transition-state theory on optB88-vdW//r2SCAN+rVV10 predicts that the reaction Ru(tmm)(CO)3 → Ru(CO)3* + tmm* (Ru(tmm)(CO)3 = tricarbonyl(trimethylenemethane)ruthenium) on W(110), with half a layer of O in threefold hollows (2×1) (1.13 nm² cell, gas at 10 Pa) (remark: r2SCAN+rVV10 missed its lab check on sticking probabilities; a bond of the adsorbed molecule is much longer than in the gas; a lower, reacted state exists; a structure isn't fully relaxed; the saddle covers only part of the step; the saddle may be that of another motion; with estimated vibrations) has a log10 of the rate constant of the reaction from the adsorbed state in s⁻¹ (250 °C) of 4.6.
r2SCAN+rVV10 predicts that HfCl4 adsorbed on a full inhibitor layer of aniline (bound by aniline → aniline*; 3.3 per nm²) on HfO2 (amorphous, 6.7 surface F per nm²) (supercell area of 1.19 nm²) (remark: one patch of a glass that a learned potential made; the slab has a lower form) has a shortest distance from the molecule's Hf to an inhibitor's C of 3.50 Å, a height of the precursor's Hf above the undisturbed layer's top heavy atom of 1.2 Å and a net Bader charge of the adsorbed molecule of -0.02 e.
transition-state theory on optB88-vdW//r2SCAN+rVV10 gives the reaction Ni(dmap)2 → C10H23N2NiO2* + H* (by C-H scission; Ni(dmap)2 = bis(1-dimethylamino-2-propoxo)nickel) on Ru(0001) (clean surface) (1.57 nm² periodic slab, gas held at 10 Pa) (remark: r2SCAN+rVV10 missed its lab check on sticking probabilities; the adsorbed molecule has a nearly broken bond; with estimated vibrations) a Arrhenius activation energy of the reaction from the adsorbed state (250 °C) of 0.44 eV and a log10 of the rate constant of the reaction from the adsorbed state in s⁻¹ (250 °C) of 8.8.
optB88-vdW//r2SCAN+rVV10 predicts that the reaction Ru(EtCp)2 → C14H17Ru* + H* (by C-H scission, on the surface's metal atoms; Ru(EtCp)2 = bis(ethylcyclopentadienyl)ruthenium) at a full inhibitor layer of diethyl disulfide (bound by Et2S2 → 2 C2H5S*; 2.8 per nm²) on clean TiN(100) (supercell area of 1.78 nm²) (remark: not checked against measurements; from a constrained structure, not a true saddle; its electronic state is in doubt) has a transition-state energy (relative to the separated reactants) of 2.12 eV, an activation barrier (from the adsorbed state) of 2.95 eV and a shift of the transition-state energy by the inhibitor (inhibited less uninhibited surface, each at its best site) of 1.91 eV.
rev-vdW-DF2//r2SCAN+rVV10 predicts that the reaction C2H3O2* + NH3 → AcOH + NH2* at a full inhibitor layer of acetic acid (bound by AcOH + OH* → C2H3O2* + H2O; 0.7 per nm²) on SiOCH model surface of methylated a-SiO2 (2.8 Si-CH3/nm², 1.4 OH/nm²) (supercell area of 1.45 nm²) (remark: r2SCAN+rVV10 missed its lab check on layers' densities and losses; a higher saddle may lie on the way; one patch of a glass that a learned potential made; the slab may have a lower form) has an activation barrier (from the adsorbed state) of 0.62 eV and a transition-state energy (relative to the separated reactants) of 0.27 eV.
rev-vdW-DF2//r2SCAN+rVV10 gives the reaction CoCp(CO)2 → Co(C5H5)(CO)* + CO* (CoCp(CO)2 = dicarbonyl(cyclopentadienyl)cobalt) at a full inhibitor layer of aniline (bound by aniline → C6H6N* + ½ H2; 5.4 per nm²), less one molecule per cell, on Cu(111) (clean surface) (supercell area of 1.48 nm²) (remark: not checked against measurements; the top may be a constrained point on the way into the layer) a transition-state energy (relative to the separated reactants) of 2.39 eV and a shift of the transition-state energy by the inhibitor (inhibited less uninhibited surface, each at its best site) of 2.99 eV.
rev-vdW-DF2//r2SCAN+rVV10 predicts that the reaction C3H9OSi* + H2 → C3H10OSi + H* at a full inhibitor layer of (dimethylamino)trimethylsilane (bound by SiMe3(NMe2) + H* → SiC3H9* + C2H7N; 2.8 per nm²) on wurtzite CoO(0001) with 5.7 bridging OH per nm² (a model of native cobalt oxide) (supercell area of 1.40 nm²) (remark: r2SCAN+rVV10 missed its lab check on layers' densities and losses; this method nearly closes the oxide's gap) has a transition-state energy (relative to the separated reactants) of 0.55 eV, a largest barrier from a minimum on the path itself of 0.36 eV, a reaction energy (from the separated reactants to the adsorbed products) of 0.40 eV, a reaction energy (from the separated reactants to the separated products) of 1.26 eV and a desorption energy of the gaseous product of 0.86 eV.
r2SCAN+rVV10 predicts that the reaction O-H* + MoO2Cl2 → O-MoO2Cl* + HCl at a full inhibitor layer of (dimethylamino)dimethyl(octyl)silane (bound by SiMe2(nOct)(NMe2) + H* → SiC10H23* + C2H7N; 2.7 per nm²) on amorphous Al2O3 surface bearing 7.2 OH groups per nm² (supercell area of 1.11 nm²) (remark: not checked against measurements; an unconfirmed saddle; one patch of a glass that a learned potential made; the slab has a lower form) has a transition-state energy (relative to the separated reactants) of 0.71 eV and an activation barrier (from the adsorbed state) of 1.34 eV.
optB88-vdW//r2SCAN+rVV10 gives the reaction Hf(MeCp)2Me2 → Hf(MeCp)2Me* + Me* (Hf(MeCp)2Me2 = dimethylbis(methylcyclopentadienyl)hafnium) on clean TiSi2(001) with the C54 structure (supercell area of 1.57 nm²) (remark: r2SCAN+rVV10 missed its lab check on barriers; its electronic state is in doubt; the saddle may be that of another motion; the slab has a lower form) a transition-state energy (relative to the separated reactants) of -1.18 eV.
HSE06-D3(BJ)//r2SCAN+rVV10 predicts that the reaction [C6H6N]* + Ru(EtCp)2 → EtCp* + [C6H6N]Ru(EtCp) (Ru(EtCp)2 = bis(ethylcyclopentadienyl)ruthenium) at a full inhibitor layer of aniline (bound by aniline + OH* → C6H6N* + H2O; 2.7 per nm²) on amorphous MoO3 with 4.1 OH per nm² (a model of molybdenum's native oxide) (1.46 nm² cell) (remark: not checked against measurements; a structure isn't fully relaxed; from a constrained structure, not a true saddle; one patch of a glass that a learned potential made) has a transition-state energy (relative to the separated reactants) of 1.17 eV and an activation barrier (from the adsorbed state) of 2.21 eV.
transition-state theory on r2SCAN+rVV10 gives the reaction N-H* + Mo(PhEt)2 → N-Mo(PhEt)(PhEt·H)* (Mo(PhEt)2 = bis(ethylbenzene)molybdenum) on amorphous Si2N2O substrate exposing 1.7 NH2, 3.4 OH and 3.4 NH sites per square nanometer (1.18 nm² periodic slab, gas held at 10 Pa) (remark: this method missed its lab check on sticking probabilities; a lower path may exist; crowded by its periodic images; its edge-sharing tetrahedra may be unusually reactive; one patch of a glass that a learned potential made; the product can fall back, so it assumes a further step that takes 1 s; the slab has a lower form; with estimated vibrations) a log10 of the net rate per site in s⁻¹, ignoring competing reactions (150 °C) of -24.8, a log10 of the net rate per site in s⁻¹, ignoring competing reactions (250 °C) of -22.9, a log10 of the net rate per site in s⁻¹, ignoring competing reactions (350 °C) of -21.6 and a log10 of the net rate per site in s⁻¹, ignoring competing reactions (450 °C) of -20.7.
transition-state theory on optB88-vdW//r2SCAN+rVV10 gives H2 adsorbed on amorphous Ta2O5 with 4.7 OH per nm², carrying the product of O-H* + Mo(NtBu)2(NMe2)2 → O-Mo(NtBu)2(NMe2)* + HNMe2 (1.27 nm² cell, gas at 10 Pa) (remark: not checked against measurements; one patch of a glass that a learned potential made; the reference surface relaxed to a lower form; the slab has a lower form) a log10 of the equilibrium fractional coverage by the intact molecule, ignoring reactions (250 °C) of -7.7.